At the r2SCAN meta-GGA level, quasi-skutterudite Sr₃Rh₄Sn₁₃ [Pm3̄n, no. 223] shows an elastic modulus c11 of 133 GPa, an elastic modulus c12 of 47.4 GPa and an elastic modulus c44 of 30.1 GPa. At the r2SCAN meta-GGA level, B₈O [C2/m, no. 12] shows a ⟨V_Bader⟩(B) of 6.9 Å^3 and a ⟨V_Bader⟩(O) of 11.2 Å^3.